DFT results

Within GGA-PBEsol, Ti3Pt3Ge2Si in Imm2 (remark: doubtful) is found to have an electron band mass of 0.53 m_e. Ni$_{3}$Pd$_{2}$Cu in P-3m1 (at p = 3 GPa) was studied in mBEEF, where its net magnetization equals 0.58 μB per atom.